Calculated properties

Crystal; Case; Theory; Remark; Result
amorphous HfO2 with 6.7 OH/nm²; "reaction HfCl4 → HfCl3* + Cl* at a full inhibitor layer of HCOOH (bound by HCOOH + OH* → CHO2* + H2O; 6.7 per nm²), 1.19 nm² surface unit cell"; ωB97M-V//r²SCAN+rVV10; "not checked against measurements; one patch of a glass that a learned potential made; other bonds change too"; ΔE_r for forming the adsorbed products from the non-interacting reactants -0.23 eV
hydroxylated rutile SnO2(110), with 4.7 terminal OH and 4.7 bridging OH per nm²; "tetrakis(dimethylamido)hafnium adsorbed on a full inhibitor layer of (dimethylamino)trimethylsilane (bound by SiMe3(NMe2) + H* → SiC3H9* + C2H7N; 2.3 per nm²), less one molecule per cell,, 1.29 nm² cell"; rev-vdW-DF2//r²SCAN+rVV10; "not checked against measurements; sensitive to the slab's thickness"; adsorption energy for molecular (undissociated) adsorption, negative if favourable -1.00 eV
amorphous Si3N4 film surface with NH2 and NH site densities of 4.3 and 4.3 nm⁻², respectively; "reaction [C2H4S2]H* + Hf(NMe2)4 → [C2H4S2]Hf(NMe2)3* + HNMe2 (Hf(NMe2)4 = tetrakis(dimethylamido)hafnium) at a full inhibitor layer of 1,2-ethanedithiol (bound by ethanedithiol + NH2* → C2H5S2* + NH3; 3.4 per nm²), surface cell area 1.16 nm², p = 10 Pa"; transition-state theory on rev-vdW-DF2//r²SCAN+rVV10; "not checked against measurements; its edge-sharing tetrahedra may be unusually reactive; one patch of a glass that a learned potential made; the reference layer relaxed to a lower form; the slab has a lower form; the top may be a constrained point on the way into the layer; with estimated vibrations"; "log10(net TOF / s⁻¹) at 150 °C, without competing reactions 2.8; log10(net TOF / s⁻¹) at 250 °C, without competing reactions 1.7; log10(net TOF / s⁻¹) at 350 °C, without competing reactions 1.0"
clean Mo(110) surface; "reaction [C3H4F3S]* + MoO2Cl2 → Cl* + [C3H4F3S]MoO2Cl* at a full inhibitor layer of CF3C2H4SH (bound by CF3C2H4SH → C3H4SF3* + ½ H2; 5.9 per nm²), less one molecule per cell,, 1.54 nm² surface unit cell"; r²SCAN+rVV10; "not checked against measurements; the reference layer relaxed to a lower form"; ΔE_r for forming the adsorbed products from the non-interacting reactants -2.92 eV
methylated amorphous SiO2 (a model of SiOCH), with 2.8 Si-CH3 and 1.4 OH per nm², carrying the product of O-H* + Ru(EtCp)(NC4H4) → O-Ru(EtCp)* + pyrrole; reaction Ru(EtCp)* + H2 → RuH* + EtCpH, surface cell area 1.45 nm², p = 10 Pa; transition-state theory on r²SCAN+rVV10; "not checked against measurements; from a constrained structure, not a true saddle; one patch of a glass that a learned potential made; the adsorbed and transition states count from slightly different forms of the surface; the reference surface relaxed to a lower form; the slab may have a lower form; with estimated vibrations"; "Arrhenius activation energy of the surface reaction starting from the adsorbed state at 250 °C 1.03 eV; lg(A/s⁻¹) for the forward reaction of the adsorbed reactant, T = 250 °C 13.0; log10 k_fwd (k_fwd in s⁻¹, adsorbed reactant) at 250 °C 3.1"
disordered RuO2/Ru(0001) with 3.8 OH nm⁻², a stand-in for ruthenium's native oxide; "H2 adsorbed on a full inhibitor layer of butanethiol (bound by BuSH + OH* → C4H9S* + H2O; 3.8 per nm²), 1.57 nm² surface unit cell"; transition-state theory on r²SCAN+rVV10; "this method missed its lab check on layers' densities and losses; a structure isn't fully relaxed; one patch of a glass that a learned potential made"; "Arrhenius activation energy of molecular desorption at 250 °C 0.29 eV; log10 of the prefactor of molecular desorption in s⁻¹ at 250 °C 15.6; 150 °C rate constant for desorption as the intact molecule, as log10(k/s⁻¹) 12.1; 250 °C rate constant for desorption as the intact molecule, as log10(k/s⁻¹) 12.8"
clean W(110) surface; "bis(ethylcyclopentadienyl)ruthenium adsorbed on a full inhibitor layer of aniline (bound by aniline → C6H6N* + ½ H2; 2.7 per nm²), surface cell area 1.48 nm², p = 10 Pa"; transition-state theory on r²SCAN+rVV10; "not checked against measurements; with estimated vibrations"; log10(θ) at adsorption-desorption equilibrium for the intact molecule, 250 °C, reactions ignored -5.3
bare TiN(100); "reaction MoCl5 → MoCl4* + Cl* at a full inhibitor layer of phenol (bound by phenol → C6H5O* + ½ H2; 5.6 per nm²), less one molecule per cell,, 1.78 nm² cell"; r²SCAN+rVV10; -; "Mo–Cl distance between the reacting atoms in the transition state 2.63 Å; Mo–N distance between the reacting atoms in the transition state 2.91 Å; Cl–Ti distance between the reacting atoms in the transition state 3.29 Å"
amorphous TiO2 surface with an OH density of 4.1 nm⁻² and chemisorbed O-Ru(C6H6)(chd·H)* formed when Ru(C6H6)(chd) reacts at O-H* with H transferred to the chd ligand; reaction Ru(C6H6)(chd·H)* + H2 → RuH(C6H6)(chd·H)* + H* (with that H on an atom that held the fragment), 1.46 nm² surface unit cell; optB88-vdW//r²SCAN+rVV10; "not checked against measurements; a lower path may exist; one patch of a glass that a learned potential made"; "E_TS − E_IS, with the adsorbed state as initial state (IS) 1.19 eV; saddle-point energy relative to the isolated reactants 1.06 eV"
clean Co(0001) surface; "reaction HfCl4 → HfCl3* + Cl* at a full inhibitor layer of trimethoxy(propyl)silane (bound by Si(nPr)(OMe)3 → SiC6H15O3* + ½ H2; 1.4 per nm²), less one molecule per cell,, 1.47 nm² surface unit cell"; r²SCAN+rVV10; not checked against measurements; ΔE_r for forming the adsorbed products from the non-interacting reactants -2.32 eV
clean Ru(0001) surface; "tricarbonyl(trimethylenemethane)ruthenium adsorbed on a full inhibitor layer of p-toluidine (bound by toluidine → C7H8N* + ½ H2; 1.9 per nm²), 1.57 nm² surface unit cell"; r²SCAN+rVV10; "not checked against measurements; it binds more strongly between the inhibitors"; adsorption energy for molecular (undissociated) adsorption, negative if favourable -0.60 eV
bare Ir(111); reaction RuCp2 → Ru(C5H5)* + C5H5* (RuCp2 = bis(cyclopentadienyl)ruthenium), 1.02 nm² cell; optB88-vdW//r²SCAN+rVV10; "r2SCAN+rVV10 missed its lab check on barriers; from a constrained structure, not a true saddle"; saddle-point energy relative to the isolated reactants -0.47 eV
amorphous Al2O3 with 7.2 OH/nm²; reaction Ru(acac)2(CO)2 → Ru(acac)2(CO)* + CO (Ru(acac)2(CO)2 = bis(acetylacetonato)dicarbonylruthenium), surface cell area 2.22 nm², p = 10 Pa; transition-state theory on HSE06-D3(BJ)//r²SCAN+rVV10; "r2SCAN+rVV10 missed its lab check on sticking probabilities; a higher saddle may lie on the way; an unconfirmed saddle; an upper limit; one patch of a glass that a learned potential made; the slab has a lower form; with estimated vibrations"; "log10(net TOF / s⁻¹) at 150 °C, without competing reactions -8.9; log10(net TOF / s⁻¹) at 250 °C, without competing reactions -7.2; log10(net TOF / s⁻¹) at 350 °C, without competing reactions -6.6; log10(net TOF / s⁻¹) at 450 °C, without competing reactions -6.1"
w-CoO(0001) with a bridging OH density of 5.7 × 10¹⁴ cm⁻² (Co native oxide model); "reaction RuCpEt(CO)2 → C9H9O2Ru* + H* (by C-H scission; RuCpEt(CO)2 = dicarbonyl(cyclopentadienyl)(ethyl)ruthenium), 1.40 nm² surface unit cell"; r²SCAN+rVV10; "this method missed its lab check on barriers; a lower path may exist"; "E_TS − E_IS, with the adsorbed state as initial state (IS) 1.26 eV; saddle-point energy relative to the isolated reactants 0.39 eV"
amorphous MoO3 with 4.1 OH per nm² (a model of molybdenum's native oxide); "tricarbonyl(trimethylenemethane)ruthenium adsorbed on a full inhibitor layer of bis(dimethylamino)dimethylsilane (bound by SiMe2(NMe2)2 + H* → SiC4H12N* + C2H7N; 2.0 per nm²), 1.46 nm² cell"; rev-vdW-DF2//r²SCAN+rVV10; "not checked against measurements; one patch of a glass that a learned potential made"; adsorption energy for molecular (undissociated) adsorption, negative if favourable -0.44 eV
OH-terminated 4H-SiC(0001) (one OH per surface Si atom); reaction O-H* + Hf(NEtMe)4 → O-Hf(NEtMe)3* + HNEtMe (Hf(NEtMe)4 = tetrakis(ethylmethylamido)hafnium), 1.80 nm² surface unit cell; ωB97M-V//r²SCAN+rVV10; "not checked against measurements; on the hexagonally stacked one of this polytype's two terraces"; "reaction energy from the separated reactants to the separated products -1.57 eV; ΔE_rxn (separated reactants → separated products, surface annealed) -2.06 eV"
OH-terminated a-WO3 (4.1 OH/nm²) as a model for tungsten native oxide; reaction Mo(MeCp)(CO)2(NO) → Mo(MeCp)(CO)(NO)* + CO (Mo(MeCp)(CO)2(NO) = dicarbonyl(methylcyclopentadienyl)(nitrosyl)molybdenum), surface cell area 1.46 nm², p = 10 Pa; transition-state theory on r²SCAN+rVV10; "this method missed its lab check on sticking probabilities; a lower path may exist; one patch of a glass that a learned potential made; with estimated vibrations"; "log10(net TOF / s⁻¹) at 150 °C, without competing reactions -7.9; log10(net TOF / s⁻¹) at 250 °C, without competing reactions -6.7; log10(net TOF / s⁻¹) at 350 °C, without competing reactions -5.8; log10(net TOF / s⁻¹) at 450 °C, without competing reactions -5.2"
H/Si(110) (1 H on each first-layer Si); reaction Ru(tmm)(CO)3 → Ru(tmm)(CO)2* + CO (Ru(tmm)(CO)3 = tricarbonyl(trimethylenemethane)ruthenium), 1.25 nm² surface unit cell; HSE06-D3(BJ)//r²SCAN+rVV10; r2SCAN+rVV10 missed its lab check on barriers; "E_TS − E_IS, with the adsorbed state as initial state (IS) 1.80 eV; saddle-point energy relative to the isolated reactants 1.35 eV"
Si0.5Ge0.5(100)-2×1 surface with one hydrogen atom bonded to each end of every dimer; reaction MoO2Cl2 → MoO2Cl* + Cl* (opening one of the surface's Si-Ge bonds), surface cell area 1.22 nm², p = 10 Pa; transition-state theory on rev-vdW-DF2//r²SCAN+rVV10; "this method missed its lab check on sticking probabilities; one random arrangement of the alloy; with estimated vibrations"; log10 k_fwd (k_fwd in s⁻¹, adsorbed reactant) at 250 °C -1.2
hydroxylated h-La2O3(0001) with 10.0 OH nm⁻²; "reaction [C6H5N]H* + Hf(NMe2)4 → [C6H5N]Hf(NMe2)3* + HNMe2 (Hf(NMe2)4 = tetrakis(dimethylamido)hafnium) at a full inhibitor layer of aniline (bound by aniline + OH* → C6H6N* + H2O; 3.3 per nm²), surface cell area 1.20 nm², p = 10 Pa"; transition-state theory on HSE06-D3(BJ)//r²SCAN+rVV10; "not checked against measurements; a higher saddle may lie on the way; an unconfirmed saddle; other bonds change too; the slab has a lower form; the surface has many forms, and lower ones may exist; the true top may be higher; with estimated vibrations"; "log10(net TOF / s⁻¹) at 150 °C, without competing reactions -19.9; log10(net TOF / s⁻¹) at 250 °C, without competing reactions -17.5; log10(net TOF / s⁻¹) at 350 °C, without competing reactions -15.8"
pristine C54-TiSi2(001); "reaction MoCl5 → MoCl4* + Cl* at a full inhibitor layer of bis(dimethylamino)dimethylsilane (bound by SiMe2(NMe2)2 → SiC4H12N* + C2H6N*; 1.3 per nm²), less one molecule per cell,, 1.57 nm² surface unit cell"; rev-vdW-DF2//r²SCAN+rVV10; "not checked against measurements; its electronic state is in doubt; the slab has a lower form"; "saddle-point energy relative to the isolated reactants -7.20 eV; E_TS − E_IS, with the adsorbed state as initial state (IS) 0.11 eV; transition-state destabilization by the inhibitor (positive if raised), inhibited minus uninhibited surface at their respective best sites -0.40 eV; ΔE_r for forming the adsorbed products from the non-interacting reactants -7.48 eV"
hydroxylated monoclinic ZrO2(-111), with 4.5 bridging OH per nm², carrying the product of O-H* + MoO2(acac)2 → O-MoO2(acac)* + Hacac; H2 adsorbed, 1.33 nm² surface unit cell; r²SCAN+rVV10; -; "adsorption-induced change in cell dipole moment, positive with the positive end outward 0.03 e Å; vibrational zero-point term in the adsorption energy 0.09 eV; harmonic-limit adsorption entropy at 250 °C, 1 bar -91 J/(mol K)"
2×1 reconstruction of Si(100) saturated with one H per dimer atom, compared against amorphous SiO2 carrying 4.1 OH per nm²; initial uptake of bis(tert-butylimido)bis(dimethylamido)molybdenum with no inhibitor, under 10 Pa of precursor; transition-state theory on rev-vdW-DF2//r²SCAN+rVV10 (no better than guessing on published processes); "this method missed its lab check on sticking probabilities; first steps on ideal surfaces, not a film's selectivity; one patch of a glass that a learned potential made; the slab has a lower form; this approach missed its lab check on selectivity; uptake on H-terminated Si may be too high; uptake on SiO2 may be too high"; "log10 uptake selectivity (rate on H-terminated Si over rate on SiO2) at 250 °C -5.9; log10 uptake selectivity (rate on H-terminated Si over rate on SiO2) at 350 °C -6.0"
clean tetragonal W2N(001) with a β-Mo2N-type structure; HfCl4 adsorbed, 1.46 nm² surface unit cell; r²SCAN+rVV10; the slab has a lower form; "d(Cl_ads–W_surf), shortest 2.51 Å; maximum Hf-Cl bond strain in the molecule on adsorption 9 %; Q_Bader(adsorbate) -0.80 e"
clean CoSi2(111) surface with Si-Co-Si trilayer termination; "MoO2Cl2 adsorbed on a full inhibitor layer of (dimethylamino)trimethylsilane (bound by SiMe3(NMe2) → SiC5H14N* + H*; 2.7 per nm²), less one molecule per cell,, 1.10 nm² surface unit cell"; rev-vdW-DF2//r²SCAN+rVV10; not checked against measurements; adsorption energy for molecular (undissociated) adsorption, negative if favourable -2.28 eV
clean TiC (100) facet; "reaction [C4H9S]* + Ru(tmm)(CO)3 → [C4H9S]Ru(tmm)(CO)2* + CO (Ru(tmm)(CO)3 = tricarbonyl(trimethylenemethane)ruthenium) at a full inhibitor layer of butanethiol (bound by BuSH → C4H9S* + H*; 2.5 per nm²), less one molecule per cell,, surface cell area 1.21 nm², p = 10 Pa"; transition-state theory on r²SCAN+rVV10; "not checked against measurements; with estimated vibrations"; "log10(net TOF / s⁻¹) at 150 °C, without competing reactions -10.4; log10(net TOF / s⁻¹) at 250 °C, without competing reactions -6.1; log10(net TOF / s⁻¹) at 350 °C, without competing reactions -5.2"
clean Cu(111) surface; "reaction AlEt3 → C6H14Al* + H* (by C-H scission; AlEt3 = triethylaluminium) at a full inhibitor layer of aniline (bound by aniline → C6H6N* + ½ H2; 5.4 per nm²), surface cell area 1.48 nm², p = 10 Pa"; transition-state theory on rev-vdW-DF2//r²SCAN+rVV10; "not checked against measurements; from a constrained structure, not a true saddle; the final products' energy is unknown; with estimated vibrations"; "log10(net TOF / s⁻¹) at 150 °C, without competing reactions -44.9; log10(net TOF / s⁻¹) at 250 °C, without competing reactions -36.5; log10(net TOF / s⁻¹) at 350 °C, without competing reactions -30.8"
bare Pt(111); "tetrakis(dimethylamido)hafnium adsorbed on a full inhibitor layer of butylphosphonic acid (bound by BuPO3H2 → PC4H10O3* + ½ H2; 4.8 per nm²), less one molecule per cell,, 1.67 nm² cell"; transition-state theory on r²SCAN+rVV10; "not checked against measurements; the reference layer relaxed to a lower form; with estimated vibrations"; "Arrhenius activation energy of molecular desorption at 250 °C 1.37 eV; log10 of the prefactor of molecular desorption in s⁻¹ at 250 °C 23.0; 150 °C rate constant for desorption as the intact molecule, as log10(k/s⁻¹) 6.7; 250 °C rate constant for desorption as the intact molecule, as log10(k/s⁻¹) 9.8; 350 °C rate constant for desorption as the intact molecule, as log10(k/s⁻¹) 11.9"
hydroxylated wurtzite ZnO(0001) (5.6 bridging OH/nm²); "reaction O-[C3H9Si]* + Hf(NMe2)4 → O-Hf(NMe2)3* + [C3H9Si]NMe2 (Hf(NMe2)4 = tetrakis(dimethylamido)hafnium) at a full inhibitor layer of (dimethylamino)trimethylsilane (bound by SiMe3(NMe2) + H* → SiC3H9* + C2H7N; 2.8 per nm²), 1.44 nm² surface unit cell"; HSE06-D3(BJ)//r²SCAN+rVV10; "not checked against measurements; the polar slab has an unscreened field"; ΔE_r for forming the adsorbed products from the non-interacting reactants 1.67 eV
amorphous Ta2O5 with 4.7 OH/nm²; "reaction [C2H3O2]H* + Ru(EtCp)2 → [C2H3O2]Ru(EtCp)* + EtCpH (Ru(EtCp)2 = bis(ethylcyclopentadienyl)ruthenium) at a full inhibitor layer of acetic acid (bound by AcOH + OH* → C2H3O2* + H2O; 3.9 per nm²), surface cell area 1.27 nm², p = 10 Pa"; transition-state theory on rev-vdW-DF2//r²SCAN+rVV10; "not checked against measurements; one patch of a glass that a learned potential made; the reference layer relaxed to a lower form; the slab has a lower form; with estimated vibrations"; log10(net TOF / s⁻¹) at 150 °C, without competing reactions -11.7